Calculated properties

harmonic transition-state theory on r²SCAN+rVV10//rev-vdW-DF2 gives the reaction Mo(PhEt)2* → Mo(PhEt)* + PhEt* on Mo(110) precovered with 4.6 O per nm² (1.75 nm² cell, PhEt: ethylbenzene) (remark: the same calculation in rev-vdW-DF2 missed its lab check on clean surfaces' barriers; the path may rise further; any barrier to entering the layer is left out; only an estimate, as no saddle converged; may be too fast, as any rise to the separated fragments isn't counted) a log10 of the unblocked reaction probability per gas-surface encounter at 300 °C (no blocking by the layer) of 0.0.

HSE06 ΔSCF predicts that the mean line of the regular Hf atoms inside the amorphous HfO2 in a stack of HfO2/nitrided SiO2 on Si(001) (remark: one small model of the interface) has a difference of the Hf 4f binding energy from that of gaseous HfF4 (the solid's counted from the valence band maximum of Si, and the gas's from the vacuum level) of -8.55 eV.